First-principles data

At the SevenNet-l3i5 (machine-learned potential) level, SbB2NAs2 (Imm2) shows a lowest zone-centre optic mode frequency (negative when imaginary) of -84.73 cm-1. At the PET-OMat-S (machine-learned potential) level, Zr3SiN (Cmcm) shows a lowest zone-centre optic mode frequency (negative when imaginary) of 116.8 cm-1. At the MACE-MPA-0 (machine-learned potential) level, Mn5Co3PtNi (P4mm) shows a lowest zone-centre optic mode frequency (negative when imaginary) of 71.82 cm-1. According to MACE-MPA-0 (machine-learned potential), Sc4IrCoAu2 (R-3m) has a lowest zone-centre optic mode frequency (negative when imaginary) of 49.56 cm-1. According to LDA, NaAuS (P6_3/mmc) has a lowest zone-centre optic mode frequency (negative when imaginary) of 35.73 cm-1. According to PET-OMat-S (machine-learned potential), Nb6Cr (C2/m) has a lowest zone-centre optic mode frequency (negative when imaginary) of 83.81 cm-1. According to PBEsol, Hf4NbCrN6 (Amm2) has a lowest zone-centre optic mode frequency (negative when imaginary) of 127.4 cm-1. According to PBEsol, Mn2NiAl3 (P4/mmm) has a lowest zone-centre optic mode frequency (negative when imaginary) of 147.8 cm-1, a reflectance at 589 nm of 49.81 %, a real refractive index (589 nm) of 2.504, an imaginary refractive index (589 nm) of 2.771, a real refractive index (193 nm) of 1.933 and an imaginary refractive index (193 nm) of 2.549. According to LDA, MgZrIrIn (F-43m) has a lowest zone-centre optic mode frequency (negative when imaginary) of 139.2 cm-1. According to LDA, NbMnCoPt (Pmmm) has a lowest zone-centre optic mode frequency (negative when imaginary) of 147.3 cm-1. According to LDA, ScInSe2 (P-3m1) has a lowest zone-centre optic mode frequency (negative when imaginary) of 44.83 cm-1. According to MACE-MPA-0 (machine-learned potential), MnRh3Al2 (P4/mmm) (remark: not the ground state) has a lowest zone-centre optic mode frequency (negative when imaginary) of 103.6 cm-1. At the PET-OMat-S (machine-learned potential) level, Mg3ScTe4 (Cmmm) shows a lowest zone-centre optic mode frequency (negative when imaginary) of 43.69 cm-1. At the PET-OMat-S (machine-learned potential) level, Hf2Fe2RhPdAl2 (P-4m2) shows a lowest zone-centre optic mode frequency (negative when imaginary) of 102.3 cm-1. At the PET-OMat-S (machine-learned potential) level, Cr4Cd2CAs (P-3m1) (remark: not the ground state; doubtful: it relaxed to a cell whose proportions differ from the given one's by over 8%) shows a lowest zone-centre optic mode frequency (negative when imaginary) of 54.08 cm-1. According to SevenNet-l3i5 (machine-learned potential), PbCoC2O6 (R-3m) has a lowest zone-centre optic mode frequency (negative when imaginary) of -164.3 cm-1. At the r²SCAN level, HgCdSTe (R3m) (biaxial ε_∥ = -1%, (0001) plane) shows a lowest zone-centre optic mode frequency (negative when imaginary) of 20.98 cm-1. At the PET-OMat-S (machine-learned potential) level, Cd2HgZnSeTe3 (Pmm2) shows a lowest zone-centre optic mode frequency (negative when imaginary) of 23.72 cm-1. At the PET-MAD-S 1.6 (machine-learned potential) level, PbCd2SnS4 (Pmmm) shows a lowest zone-centre optic mode frequency (negative when imaginary) of -57.82 cm-1. According to PBEsol, Ga3In2 (R-3m) has a lowest zone-centre optic mode frequency (negative when imaginary) of 59.94 cm-1. At the r²SCAN level, Ba3Ag2P4 (C2/m) shows a lowest zone-centre optic mode frequency (negative when imaginary) of -71.07 cm-1. At the MACE-MPA-0 (machine-learned potential) level, SrTiNiAs2 (I-4m2) shows a lowest zone-centre optic mode frequency (negative when imaginary) of 83.46 cm-1. At the PBEsol level, SrCuSb (P4/nmm) (remark: doubtful: differences from other cells or methods may come from unequal k-meshes, smearings or other settings) shows a lowest zone-centre optic mode frequency (negative when imaginary) of 42.87 cm-1. At the EAM (force field) level, Fe5CoPd6 (Immm) shows a lowest zone-centre optic mode frequency (negative when imaginary) of 84.70 cm-1. According to PBEsol, LiAlC (P6_3/mmc) has a lowest zone-centre optic mode frequency (negative when imaginary) of -119.3 cm-1, a mean high-frequency relative permittivity of 9.799, a zero-frequency electronic refractive index (directional average) of 3.130 and an extraordinary minus ordinary refractive index of 0.503. According to PET-OMat-S (machine-learned potential), Ni3AgSn3 (Cm) has a lowest zone-centre optic mode frequency (negative when imaginary) of 69.55 cm-1. According to PBEsol, CaPtP6 (C2/m) has a lowest zone-centre optic mode frequency (negative when imaginary) of 52.36 cm-1. At the PET-OMat-S (machine-learned potential) level, Co2CuAl (P4/mmm) shows a lowest zone-centre optic mode frequency (negative when imaginary) of 145.7 cm-1. At the HSE06 level, LaCoSn6 (P4/mmm) shows a lowest zone-centre optic mode frequency (negative when imaginary) of -46.28 cm-1. At the PET-OMat-S (machine-learned potential) level, Co2BiCu2In (P3m1) shows a lowest zone-centre optic mode frequency (negative when imaginary) of 83.73 cm-1. According to PET-OMat-S (machine-learned potential), Co7Pd2 (P-31m) has a lowest zone-centre optic mode frequency (negative when imaginary) of 96.80 cm-1. At the PET-OMAD-S+D3(BJ) (machine-learned potential) level, Hf2Sn2S7Se (P3m1) shows a lowest zone-centre optic mode frequency (negative when imaginary) of 22.59 cm-1.